First-principles data

## AlMo$_4$N$_5$ in P3m1, #156
r²SCAN results
V/N: 9.7 Å^3/atom

## LaPaB$_8$ in P4$_2$/mnm, #136
PBEsol results
B$_0$: 202 GPa

## BiRhO$_4$ in I4$_1$md, #109
r²SCAN results
ρ: 8.45 g cm⁻³
decomposition energy ΔE$_d$ (compound minus competing phases): 118 meV/atom
cohesive energy per atom: 4.11 eV/atom

## Li2VMo3N6 in P63/mcm
r²SCAN results
shear modulus: 190 GPa
E: 457 GPa

## La$_2$PdIrO$_6$ in P2$_1$/m, #11
r²SCAN results
formation energy from the elements: -2.24 eV/atom

## TlPd$_2$TiO$_5$ in P2$_1$/c, #14
r²SCAN results
formation energy from the elements: -1.51 eV/atom

## In$_2$TaO$_5$ in I4/m, #87
r²SCAN results
formation energy from the elements: -2.24 eV/atom

## Sc$_2$VTe$_5$ in C2/m, #12
r²SCAN+rVV10 results
remark: the magnetic order is undecided
maximum local magnetic moment: 1.74 μB
saturation magnetic polarisation J$_s$: 0.07 T
spin polarization ratio at the Fermi energy (absolute value): 46 %
lowest energy among non-FM spin configurations, referenced to FM: 2 meV per magnetic atom

## PtOF$_2$ in Cc, #9
r²SCAN+rVV10 results
magnetization M: 0.00 μB/atom

## Ba$_2$HfReN$_5$ in I4/mmm, #139
r²SCAN results
V/N: 16.7 Å^3/atom

## Cu$_4$WO$_5$ in P4/nmm, #129
r²SCAN results
magnetization M: 0.00 μB/atom

## wurtzite-derived Mg2SbN3 in Cmc21
r²SCAN results
B$_0$: 125 GPa